Compound  Symmetry  System  Method  Solar cell efficiency [%]  Open-circuit voltage under solar illumination [V]  Short-circuit responsivity under the solar spectrum [mA/W]  Fill factor under solar illumination [%]
Li4Sr4Sb3As  Pm  light: sun, lifetime: 1, gap: HSE06, bands: semilocal  a photovoltaic cell's simulation (drift-diffusion, with HSE06's gap and AMSET on r2SCAN's bands)  9.1  0.55  230  72